{"compound": "monoclinic ordered Ga0.875Al0.125N", "space_group": "#8", "method": "PBE", "electron effective mass [m_e]": 0.18}